According to r2SCAN, Y4RhSe3 (Cmmm) has a Bader partial charge averaged over Y sites of 1.73 e, a Bader partial charge averaged over Rh sites of -2.34 e and a Bader partial charge averaged over Se sites of -1.53 e.
According to r2SCAN, NaLiTiS₃ (P2₁/m, no. 11) has a Bader partial charge averaged over Na sites of 0.85 e, a Bader partial charge averaged over Li sites of 0.90 e, a Bader partial charge averaged over Ti sites of 1.88 e and a Bader partial charge averaged over S sites of -1.21 e.
According to r2SCAN+rVV10, La₄RhPtTe₂ (P2/m, no. 10) has a Bader partial charge averaged over La sites of 1.52 e, a Bader partial charge averaged over Rh sites of -1.75 e, a Bader partial charge averaged over Pt sites of -1.78 e and a Bader partial charge averaged over Te sites of -1.27 e.
According to r2SCAN, YAu₆Ga (C2/m, no. 12) has a Bader partial charge averaged over Y sites of 1.85 e, a Bader partial charge averaged over Au sites of -0.42 e and a Bader partial charge averaged over Ga sites of 0.70 e.
According to r2SCAN, sodium zinc arsenate (NaZnAsO₄) (P6₃, no. 173) has a Bader partial charge averaged over Na sites of 0.90 e, a Bader partial charge averaged over Zn sites of 1.35 e, a Bader partial charge averaged over As sites of 2.82 e and a Bader partial charge averaged over O sites of -1.27 e.
According to r2SCAN+rVV10, C17H11BCl2F2N2O2 (P-1) has a Bader partial charge averaged over F sites of -0.86 e.
According to r2SCAN, chromium(III) nitride (CrN) (P6̄m2, no. 187) has a Bader partial charge averaged over Cr sites of 1.42 e and a Bader partial charge averaged over N sites of -1.42 e.
According to r2SCAN, Sr₂La₄Sn₃O₂ (I4/mmm, no. 139) has a Bader partial charge averaged over Sr sites of 1.40 e, a Bader partial charge averaged over La sites of 1.49 e, a Bader partial charge averaged over Sn sites of -1.96 e and a Bader partial charge averaged over O sites of -1.44 e.